- antifluorite sodium monosulfide, external pressure of 2 GPa: DFT (PBEsol) (remark: doubtful) directional harmonic mean hole mass ⟨1/mh*⟩⁻¹ 0.942 m₀
- YGaN2 (P3m1), -2% biaxial strain in the (0001) plane: DFT (PBE) directional harmonic mean hole mass ⟨1/mh*⟩⁻¹ 2.409 m₀, strain-induced change in total energy 6.367 meV per atom, average in-plane stress (σxx + σyy)/2 (tensile > 0) -3.409 GPa
- zinc-blende GaP (F-43m), +0.75% biaxial strain in the (001) plane: rSCAN directional harmonic mean hole mass ⟨1/mh*⟩⁻¹ 0.219 m₀, strain-induced change in total energy 1.044 meV per atom, average in-plane stress (σxx + σyy)/2 (tensile > 0) 1.103 GPa; vs experiment: unstrained GaP (cubic, F-43m): hole mass = 0.6 m_e
- CdCSe3 (R-3c, No. 167): DFT (PBEsol) (remark: doubtful: the gap is so narrow that the bands may be inverted) directional harmonic mean hole mass ⟨1/mh*⟩⁻¹ 0.683 m₀